Calculated properties

1. monoclinic ZrO2 in P21/c, Ni on Zr's site, net spin 2 μB at charge 0 and 1 μB at charge -1: r²SCAN (remark: the same atoms are lower as another defect; the spin is unsure; this method missed its lab check) transition level above valence band (0/-1) 0.35 eV, transition level below conduction band (0/-1) 3.80 eV
2. Ge4Se3S in P-1, N on Se's site, an ordered alloy, on the 2i site with 3 Ge neighbours at a mean 2.56 Å: r2SCAN+rVV10 with HSE06 band edges + a polaron self-interaction correction (remark: may be too deep; this method missed its lab check) transition level above valence band (0/-1) 0.16 eV, transition level below conduction band (0/-1) 1.30 eV
3. zircon-type ZrSiO₄, Ru interstitial defect: G0W0 from r2SCAN + r2SCAN relaxation energies (remark: a lower state may be missing; less sure for a partly filled d or f shell; a charge may not be stable; the host's gap may be too narrow; not converged with the cell's size; not checked against measurements) transition level above valence band (+2/+1) 4.27 eV, transition level above valence band (+1/0) 4.42 eV
4. a-SiOₓ with x = 1.5 and one extra W atom, mean of per-cell minimum-energy sites: HSE06 on r2SCAN geometries (remark: not checked against measurements; the glass is a bond-switching model) transition level above valence band (+2/+1) 0.43 eV, transition level above valence band (+1/0) 0.97 eV
5. ZB GaAs, Bi replacing Ga, most favourable atomic arrangement for each defect charge: DD-r2SCAN transition level above valence band (+1/0) 0.74 eV, pressure coefficient of the transition level's height above the valence band (+1/0) 11 meV/GPa, pressure coefficient of the transition level's depth below the conduction band (+1/0) 103 meV/GPa
6. zinc-blende SiGe, Ag replacing Si, ordered compound, not a random alloy, M_tot(q = +1) = 2 μB, M_tot(q = 0) = 1 μB: HISS (remark: the spin is unsure; this method missed its lab check) transition level above valence band (+1/0) 0.25 eV, transition level below conduction band (+1/0) 1.10 eV
7. Al₃GaP₄ in P4̄3m, no. 215, Na interstitial defect, alloy with ordered site occupancies: r2SCAN with HSE06 band edges + a hydrogenic model with r2SCAN's band mass (remark: a lower state may be missing) transition level above valence band (+1/0) 2.16 eV, transition level below conduction band (+1/0) 0.15 eV
8. wurtzite AlN, C–S complex (C_N–S_N), most favourable atomic arrangement for each defect charge: DD-r2SCAN (remark: the pair may not be bound; not checked against measurements) transition level above valence band (+2/+1) 0.73 eV, pressure coefficient of the transition level's height above the valence band (+2/+1) 11 meV/GPa, pressure coefficient of the transition level's depth below the conduction band (+2/+1) 33 meV/GPa
9. Si₂CN₄ in Aea2, no. 41, Cd replacing C: G0W0 from r2SCAN + r2SCAN relaxation energies (remark: an unsure finite-size correction; the host's gap may be too narrow; not converged with the cell's size; not checked against measurements) transition level above valence band (+3/+2) 1.35 eV
10. Al₃InAs₄ in P4̄3m, no. 215, Ge replacing As, alloy with ordered site occupancies: DD-RSH-CAM (remark: not converged with the cell's size; a charge may not be stable; this method missed its lab check) transition level above valence band (+1/0) 0.09 eV, transition level below conduction band (+1/0) 2.17 eV
11. orthorhombic perovskite ZrPbO₃ in Pbam, no. 55, Ru interstitial defect: r2SCAN with HSE06 band edges (remark: a lower state may be missing; less sure for a partly filled d or f shell; an unsure finite-size correction; the host's gap is unsure) transition level above valence band (+5/+4) 0.94 eV, transition level below conduction band (+5/+4) 2.92 eV
12. diamond (C), Mg–Si complex (Mg_C–Si_C), most favourable atomic arrangement for each defect charge: r²SCAN (remark: one charge would lose its carrier to a band) transition level above valence band (+1/0) -0.15 eV, pressure coefficient of the transition level's height above the valence band (+1/0) -3 meV/GPa, pressure coefficient of the transition level's depth below the conduction band (+1/0) 8 meV/GPa